| Formula | Space group | Functional | Electron effective mass [electron masses] |
|---|---|---|---|
| orthorhombic Cs2Rb2TeHI | Imm2 | rev-vdW-DF2 | 0.42 |
| ScNbO4 | C2/m | mBEEF | 1.09 |